formula & space group & system & functional & remark & net moment [μB/atom] \\
\hline
trigonal TiMn$_2$S$_6$ & P$\bar{3}$m1 & - & mBEEF & - & 0.7 \\
tetragonal Sc$_2$FeZn$_4$Ge$_2$ & I4/mmm & - & GAM & - & 0.2 \\
orthorhombic ReFe$_2$Si$_3$ & Cmmm & in the MnFe$_2$Si$_3$ lattice & HSE12s & - & 0.9 \\
tetragonal CrRu$_5$Si$_4$ & P4/mmm & - & LDA & not the ground state & 0.0 \\
trigonal Fe$_6$O & P$\bar{3}$1m & - & SCAN & - & 2.5 \\
tetragonal Hf$_5$Mn$_4$Co & P4/mmm & - & HSE12s & doubtful: it relaxed to a cell whose proportions differ from the given one's by over 8% & 0.9 \\
triclinic CuFeBr$_2$I$_2$ & P1 & biaxially strained by +2% in the (001) plane & HSE03 & - & 0.0 \\
Rh2MnGa & Fm-3m & on the lattice of Co2MnGa & AM05 & - & 1.0 \\